DFT results

Task: estimate the SevenNet-0 (machine-learned potential) result for Y2GeSiO7 (Cm).
Answer: atomic volume 14.0 Å³/atom

Task: estimate the PET-OMat-S (machine-learned potential) result for a neutral Ge-on-Si antisite defect in Ge3Si3N8 (P-6) (28 atoms per supercell, pure elements as reference).
Answer: defect formation energy 2.50 eV

Q: What does PBEsol give for HfSnGe2Si4O16 (C2)?
A: The hole effective mass (harmonic mean over directions) is 3.572 m₀.

Task: estimate the PBEsol result for Heusler Co2FeGe (Fm-3m).
Answer: unit cell dimension a 5.648 angstrom, density 9.082 g/cm³, mean distance to the closest neighbouring atom 2.446 angstrom and minimum nearest-neighbour distance 2.446 angstrom
In experiments on it, a = 5.738 Å (298 K).

Q: What does rev-vdW-DF2 give for a free-standing 2D crystal of Mo4Se7S (R3m) (1L)?
A: The calculated minimum direct band gap is 1.486 eV.

Q: What does SCAN give for a neutral vacant Ti site in HfTiB4 (P6/mmm) (24-atom simulation cell)?
A: The density of states N(E) averaged over approximately E_F ± 0.4 eV is 0.162 states/eV per atom.

Task: estimate the PET-OMat-S+D3(BJ) (machine-learned potential) result for a free-standing 2D crystal of Sb2S2BrI (Pmn21) (1L).
Answer: formation energy from the elements -0.50 eV per atom

Q: What does SevenNet-l3i5 (machine-learned potential) give for Pb2Ge2SSeTe2 (Pmm2)?
A: The ω_max(Γ) of the simulation cell is 194.8 cm-1.

Q: What does PBE+D3(BJ) give for a sheet of InGaTe2 (Pm) (2 layers) (remark: doubtful)?
A: The ionization potential is 4.95 eV.

Q: What does rev-vdW-DF2 give for the hcp Pb (10-10) surface (17.9 Å slab)?
A: The density of states N(E) averaged over approximately E_F ± 0.2 eV is 0.607 states/eV per atom.

Q: What does PBEsol give for the α-cristobalite SiO2 (001) surface (P43212) (5.3 Å slab)?
A: The mean distance to the closest neighbouring atom is 1.582 angstrom and the minimum nearest-neighbour distance is 1.531 angstrom.

Q: What does r2SCAN give for an Y atom occupying a Hf lattice site (next to 4 C and 2 N) in Hf4C3N (Pm-3m) (x_Y = 6.25%)?
A: The unit cell dimension a is 4.626 angstrom, the doped-site bond distance d_avg, averaged over the 6 nearest neighbours is 2.389 angstrom and the lattice volume change on a per-atom basis is 1.537 %.